DFT results

| Crystal | Space group | Case | Functional | Remark | Result |
|---|---|---|---|---|---|
| monoclinic HfO2 | P21/c | F on O's site next to Ti on Hf's site, charge -1, spin 1, on the O site with 3 Hf at a mean 2.08 Å, about C1 symmetry, nucleus: O with 3 Hf at 2.09 to 2.21 Å and 1 Ti at 2.24 Å, 2.24 Å from the atom with the most spin | PBEsol on HSE06 geometries | - | ¹⁷O Fermi contact term 1.64 MHz; anisotropic ¹⁷O hyperfine coupling constant b (A∥ = a + 2b) -1.55 MHz; ¹⁷O quadrupole coupling constant 0.44 MHz; spin-up minus spin-down electron count in the atom's Voronoi cell 0.044 electrons |
| alpha-Al2O3 | R-3c | Mg on Al's site next to interstitial Cu, charge +1, spin 1/2, about C1 symmetry, nucleus: O with 4 Al at 1.93 to 2.07 Å and 1 Cu at 1.95 Å, 1.95 Å from the atom with the most spin | DFT-HSE06 | - | ¹⁷O Fermi contact term -33.5 MHz; anisotropic ¹⁷O hyperfine coupling constant b (A∥ = a + 2b) -14.5 MHz; ¹⁷O quadrupole coupling constant 2.42 MHz; EFG asymmetry parameter η 0.57; spin-up minus spin-down electron count in the atom's Voronoi cell 0.075 electrons; s-projected spin magnetization within the atom's PAW sphere 0.004 electrons |
| monoclinic ZrO2 | P21/c | Ge on Zr's site next to Si on Zr's site, charge -1, spin 1/2, about C1 symmetry, nucleus: O with 1 Ge at 1.85 Å and 2 Zr at 2.07 to 2.17 Å, 1.85 Å from the atom with the most spin | DFT-HSE06 | this charge is never the stable one | ¹⁷O Fermi contact term -52.8 MHz; anisotropic ¹⁷O hyperfine coupling constant b (A∥ = a + 2b) -14.5 MHz; ¹⁷O quadrupole coupling constant -3.79 MHz; EFG asymmetry parameter η 0.35; spin-up minus spin-down electron count in the atom's Voronoi cell 0.085 electrons; s-projected spin magnetization within the atom's PAW sphere 0.006 electrons |